Simulation summary

At the DD-r2SCANH with spin-orbit coupling level, CdAs₂ [I4₁22] shows a computed bandgap of 1.0 eV. Measurements on it find a band gap of 1.0 eV (298 K).
At the HSE06 level, W₃PbCs₂O₁₂ [P3̄c1] shows a computed bandgap of 3.6 eV.
At the GW (G₀W₀@HSE06) level, SnZnN₂ [P4̄m2] (start: HSE06) shows a computed bandgap of 1.5 eV.
According to HSE06, NbAgO₃ [P4mm] has a computed bandgap of 2.8 eV. Experiment gives NbAgO3 (phase not stated) a band gap of 2.86 eV.
At the HSEsol level, Al₇Ga₂As₉ [P6₃cm] shows a computed bandgap of 2.2 eV.
At the r2SCAN+rVV10 level, DyTlSe₂ [R3̄m] (remark: 4f levels left out) shows a computed bandgap of 1.4 eV.
According to PBEsol, Sc₃CO₂ [C2/c] has a computed bandgap of 0.0 eV.
At the HSE06 level, V₃Al₂Ag₃O₁₂ [Ia3̄d] shows a computed bandgap of 3.5 eV.